First-principles data

A (11-20)-oriented surface of ordered Cd0.5Zn0.5Se in R3m (film thickness 4.1 Å) was studied in PET-OMAD-S+D3(BJ) (machine-learned potential), where its surface energy equals 0.50 J/m2.
A (111) film of Au (about 12 Å thick, with Cu for the outermost Au) was studied in PBE, where its work function equals 4.39 eV.
A neutral V_Hg center (site 1 of 2) in ordered Hg0.5Zn0.5S in R3m (32-atom cell, μi = μi(pure element)) was studied in optB88-vdW (remark: doubtful: it includes the strain energy of another functional's geometry), where its defect formation energy equals 2.03 eV.
A neutral V_Cl center in Rb2SbCl6 in Fm-3m (36-atom cell, μi = μi(pure element)) was studied in PBEsol, where its defect formation energy equals 0.97 eV.
Within SevenNet-l3i5 (machine-learned potential), Hf5N5S2 in C2/m is found to have a shear modulus (Hill average) of 70.32 GPa, a Young's modulus (Hill average) of 183.4 GPa, a highest zone-centre vibration of the computed cell of 693.6 cm⁻¹, a Poisson's ratio (Hill average) of 0.304, a longitudinal speed of sound in a polycrystal of 5.049 km/s and a transverse speed of sound in a polycrystal of 2.679 km/s.
Within PBE, a neutral Ti_Ta center in Ti3TaSi2Ge2 in Pmmm (32-atom cell, μi = μi(pure element)) is found to have a defect formation energy of -0.73 eV.
Within PBE, a Bi_Ti center (site 2 of 2) in ordered Hf0.25Zr0.25Ti0.5O2 in Imm2 (1 of 6 replaced) is found to have a calculated widest gap near the Fermi level of 1.069 eV and a calculated gap between filled and empty levels of 0.000 eV.
A (0001)-oriented surface of ilmenite-type NbLiO3 in R-3 (film thickness 18.9 Å) was studied in PBEsol, where its ionization energy equals 6.75 eV.